{"compound": "ordered HfS0.5Se1.5", "space_group": "#31", "system": "two-dimensional structure, thickness of 3 layers", "method": "optB88-vdW", "remark": "doubtful", "E_vac − E_VBM [eV]": 5.72}
{"compound": "Ga2 Po1 Se4 (101) surface", "space_group": "#87", "system": "9.7 Å thick", "method": "r2SCAN", "E_vac − E_VBM [eV]": 5.79}
{"compound": "B1 P1 Se4 (100) surface", "space_group": "#82", "system": "8.4 Å thick", "method": "optB86b-vdW", "E_vac − E_VBM [eV]": 5.42}
{"compound": "Cu1 F1 S1 Sr1 (100) surface", "space_group": "#129", "system": "5.8 Å thick", "method": "r2SCAN+D4", "E_vac − E_VBM [eV]": 3.37}
{"compound": "ZrO2", "space_group": "C2/m", "system": "(010) surface, 10.4 Å film", "method": "PBEsol", "E_vac − E_VBM [eV]": 5.68}
{"compound": "magnesium boron nitride (110) surface", "space_group": "#123", "system": "8.7 Å thick", "method": "optB88-vdW", "E_vac − E_VBM [eV]": 3.99}
{"compound": "CdGa4Bi4S", "space_group": "R3m", "system": "(010) surface, 8.9 Å film", "method": "PBEsol", "E_vac − E_VBM [eV]": 4.35}
{"compound": "H1 Mg1 N1 (110) surface", "space_group": "#40", "system": "7.0 Å thick", "method": "LAK", "E_vac − E_VBM [eV]": 4.86}
{"compound": "BaAgAsTe3", "space_group": "P21/m", "system": "(110) surface, 11.6 Å film", "method": "r2SCAN", "E_vac − E_VBM [eV]": 4.23}
{"compound": "Ba2NiF6", "space_group": "P-3m1", "system": "(10-10) surface, 9.9 Å film", "method": "r2SCAN", "E_vac − E_VBM [eV]": 4.19}
{"compound": "Rh1 S3 Sb1", "system": "Ir_Rh defect in a sheet, substituted fraction x = 1/8", "method": "LDA", "E_vac − E_VBM [eV]": 5.07}
{"compound": "ScSbSeTe2", "space_group": "C2/m", "system": "sheet, 1 layer", "method": "HISS+SOC", "E_vac − E_VBM [eV]": 5.74}
{"compound": "beryllium mercury sulfide (BeHgS2)", "space_group": "#160", "system": "(11-20) face, 7.5 Å thick", "method": "r2SCAN", "E_vac − E_VBM [eV]": 6.12}
{"compound": "zirconium titanium tin selenide (ZrTi2Sn2Se10)", "system": "two-dimensional structure", "method": "r2SCAN", "E_vac − E_VBM [eV]": 6.00}
{"compound": "rubidium potassium cadmium arsenide (RbKCd2As2)", "space_group": "#164", "system": "(11-20) face, 11.3 Å thick", "method": "HISS", "E_vac − E_VBM [eV]": 4.39}
{"compound": "potassium scandium selenide (KScSe2)", "space_group": "#164", "system": "(10-10) face, 13.6 Å thick", "method": "PBEsol", "E_vac − E_VBM [eV]": 4.94}